Within HSE, InAl4Sb5 (I-4) (remark: doubtful) is found to have a mean electron mass of 0.28 electron masses. Within LDA, Sc at the Ge position (Sc_Ge) in A15 Nb3Ge (Pm-3n) (x_Sc = 25%) is found to have a density of states within about 0.4 eV of the Fermi level of 0.897 states/eV per atom. A neutral B vacancy (site 5 of 6) in B3P2Sb (P3m1) (48-atom cell, from the pure elements) was studied in r²SCAN, where its defect formation energy equals 3.41 eV. Within optB88-vdW, Nb at the Ta position (Nb_Ta) in hexagonal TaB2 (1-in-8 replacement) (remark: doubtful: it includes the strain energy of another functional's geometry) is found to have a substitution energy of -0.15 eV.